Computed values

- alpha-tin(II) oxide [P4/nmm, tetragonal], beryllium incorporated on the tin sublattice, with the pure elements as reservoirs: r2SCAN+rVV10 with HSE06 band edges (remark: an unsure finite-size correction; not checked against measurements) formation energy with Fermi level in mid gap -1.14 eV, most stable charge with Fermi level in mid gap 0.00 e
- sinoite (disilicon dinitride oxide), lanthanum incorporated on the silicon sublattice, with the pure elements as reservoirs: r2SCAN with HSE06 band edges (remark: not converged with the cell's size; not checked against measurements) formation energy with Fermi level in mid gap 2.61 eV, most stable charge with Fermi level in mid gap -1 e
- zinc-blende gallium monophosphide, arsenic incorporated on the phosphorus sublattice, with the pure elements as reservoirs: HSE06 hybrid DFT (remark: not checked against measurements) formation energy with Fermi level in mid gap 0.21 eV, most stable charge with Fermi level in mid gap 0.00 e, formation energy with Fermi level at valence band top (charge 0) 0.21 eV
- bixbyite indium sesquioxide [Ia-3, cubic], tungsten incorporated on the indium sublattice, on the 24d site with 6 O neighbours at a mean 2.19 Å, with the pure elements as reservoirs: rev-vdW-DF2 with HSE06 band edges (remark: a lower state may be missing; not checked against measurements) formation energy with Fermi level in mid gap -4.19 eV, most stable charge with Fermi level in mid gap 3 e
- hexagonal lanthanum(III) oxide [P-3m1, trigonal], gadolinium incorporated on the lanthanum sublattice, with the pure elements as reservoirs: rev-vdW-DF2 with HSE06 band edges (remark: the guest's 4f shell is frozen; not checked against measurements) formation energy with Fermi level in mid gap 0.07 eV, most stable charge with Fermi level in mid gap 0.00 e
- α-Al2O3 [R-3c], Ru on Al's site, with the pure elements as reservoirs: rev-vdW-DF2 with HSE06 band edges (remark: not checked against measurements) formation energy with Fermi level in mid gap 7.29 eV, most stable charge with Fermi level in mid gap 0.00 e
- molybdenite (molybdenum(IV) sulfide) [P63/mmc, hexagonal], bismuth incorporated on the molybdenum sublattice, with the pure elements as reservoirs: HSE06 hybrid DFT (remark: a hybrid suits this metal reservoir poorly; not checked against measurements) formation energy with Fermi level in mid gap 6.77 eV, most stable charge with Fermi level in mid gap -1 e, formation energy with Fermi level at valence band top (charge 0) 7.04 eV, formation energy with Fermi level at valence band top (charge -1) 7.50 eV, formation energy with Fermi level at valence band top (charge -2) 8.72 eV
- 4H-carborundum, zirconium incorporated on the silicon sublattice, on the 2a site with 4 C neighbours at a mean 1.88 Å, with the pure elements as reservoirs: rev-vdW-DF2 with HSE06 band edges (remark: not checked against measurements) formation energy with Fermi level in mid gap 2.08 eV, most stable charge with Fermi level in mid gap 0.00 e